Calculated properties

[DFT-r2SCAN] H at the Σ3 (111)[1-10] symmetric tilt grain boundary in bcc Mo, interstitial, 2.91 solute atoms per nm²: min. H-Mo interatomic distance, d_min = 2.02 Å, net Bader charge of the H solute atom = -0.45 e, expansion normal to the boundary relative to the clean boundary = 0.06 Å